DFT results

| Formula | Space group | Case | Method | Remark | Result |
|---|---|---|---|---|---|
| Fr2TlInCl6 | Fm-3m | - | HSE | - | cell volume per atom 35.4 Å^3/atom |
| BeCuP | P63mc | - | SevenNet-l3i5 (machine-learned potential) | without LO-TO splitting | highest Γ-point phonon frequency 631 cm⁻¹ |
| CoSi | Pnma, No. 62 | +1% uniaxial deformation along [010] | OFR2 | - | cell volume per atom 11.4 Å^3/atom |
| CNV2W4 | P-3m1, No. 164 | - | GGA-PBEsol | - | cell volume per atom 12.8 Å^3/atom |